Simulation summary

RPBE on rescaled rev-vdW-DF2 geometries run on subsurface N_i below the stepped Mo(321) surface, 1.8 N atoms/nm², lowest-energy site 2.15–4.3 Å below the surface (remark: the same calculation in rev-vdW-DF2 missed its lab check on pure metals) finished: nitrogen absorption energy (gas reference: NH3 minus 3/2 H2, negative for exothermic uptake) = 1.65 eV, energy relative to adsorbed N = 1.98 eV